compound & space group & system & method & remark & result \\
\hline
α-quartz silica & P3_221, No. 154 & oxygen-arsenic pair (O_{i}–As_{Si}), charge 0, spin 1/2, about C1 symmetry, nucleus: Si with 4 O at 1.61 to 1.62 Å, 2.98 Å from the atom with the most spin & DD-PBE0 on HSE06 geometries & the isotropic part lacks core polarization & ²⁹Si isotropic hyperfine coupling constant 6.23 MHz; anisotropic part b of the silicon-29 hyperfine interaction (where A∥ = a + 2b) -0.46 MHz \\
half-Heusler SnAuMg & - & - & r2SCAN & not checked against measurements & Sn p-orbital share of the PDOS at EF 66 % \\
the gas-phase dissociation Sb(vinyl) → Sb + C2H3 & - & - & CCSD(T)//ωB97X-D3(BJ) & not checked against measurements & ΔE_diss(0 K) 2.37 eV \\
the gas-phase dissociation InCl3(OH2)⁻ (in loosely held pieces) → InCl2(OH2)⁻ + Cl & - & - & ωB97M-V//ωB97X-D3(BJ) & not checked against measurements & reaction energy for dissociation at 0 K 2.70 eV \\